First-principles data

- CoNiCu8 in P2/m: SevenNet-l3i5 (machine-learned potential) formation energy 0.01 eV/atom
- Si3Ge2Sn in I-4m2, uniaxially strained by -3.6% along [001], zero transverse strain: GFN1-xTB (tight binding) (remark: without LO-TO splitting) maximum zone-center phonon frequency (no LO-TO splitting) 451 cm-1
- Ta5TiC3 in P3m1: AM05 mean density of states in a window of roughly ±0.2 eV centred on E_F 0.471 states/eV per atom
- Ba3Zn2O5 in Immm: CHGNet 0.3.0 (machine-learned potential) volume per atom 17.4 Å³/atom
- La8AgAuAl2 in I4/mmm, [100]–[001] shear strain: +4.5%: PBEsol lowest optical phonon frequency at Γ (imaginary shown as negative) 35.88 cm-1
- ordered In0.4Al0.6N in R3m, at 15 GPa: LDA calculated direct band gap 1.109 eV
- MnRuNiAl in F-43m: PET-OMat-S (machine-learned potential) (remark: without LO-TO splitting) maximum zone-center phonon frequency (no LO-TO splitting) 312 cm-1
- In2Ga2NAs3 in R3m: PET-OMat-S (machine-learned potential) formation energy 0.02 eV/atom
- Sr5BaO6 in C2/m: r2SCAN lowest optical phonon frequency at Γ (imaginary shown as negative) 91.53 cm-1
- MgSc2Te4 in R-3m: HSE06+D3 lowest optical phonon frequency at Γ (imaginary shown as negative) 35.91 cm-1
- Cd3ZnS2Te2 in Pmm2: optB88-vdW (remark: without LO-TO splitting) maximum zone-center phonon frequency (no LO-TO splitting) 261 cm-1
- Zn7S5SeTe in R3m: HSE06 calculated energy gap 0.00 eV
- WTiSn2S8 in C2/m: N12 mean density of states in a window of roughly ±0.4 eV centred on E_F 0.419 states/eV per atom
- PbSnSeTe in Amm2, biaxially strained by -1% in the (010) plane: r2SCAN+rVV10 volume per atom 29.7 Å³/atom
- MgNbRh2 in P4/mmm: PBEsol bulk elastic modulus 147 GPa
- Mo2Rh in Fd-3m: rev-vdW-DF2 formation energy 0.22 eV/atom
- MgZrZn in P4/nmm: PBEsol bulk elastic modulus 70 GPa
- CaYB2O6 in R-3, cell parameters taken from BaYB2O6: r2SCAN (remark: without LO-TO splitting) maximum zone-center phonon frequency (no LO-TO splitting) 1160 cm-1
- Cs2Al2P2S in C2/m: HSE06 volume per atom 28.1 Å³/atom
- Sr2Au4ZnAgAl4 in C2/m: PBEsol (remark: without LO-TO splitting) maximum zone-center phonon frequency (no LO-TO splitting) 303 cm-1
- Ca2Cu in I4/mmm: SevenNet-0 (machine-learned potential) lowest optical phonon frequency at Γ (imaginary shown as negative) 104.9 cm-1
- ilmenite-type ZnSiO3: r2SCAN lowest optical phonon frequency at Γ (imaginary shown as negative) 147.6 cm-1
- ZnHgSi2O6 in R3: QSGW calculated direct band gap 4.745 eV
- Sc4Sb3Se in Cmmm: HSE06 mean density of states in a window of roughly ±0.2 eV centred on E_F 0.257 states/eV per atom, VRH shear modulus G 46.24 GPa, isotropic Young's modulus in the Voigt–Reuss–Hill (VRH) scheme 115.0 GPa, ν_H 0.244, polycrystalline P-wave velocity 5.025 km/s, aggregate shear-wave velocity V_S 2.926 km/s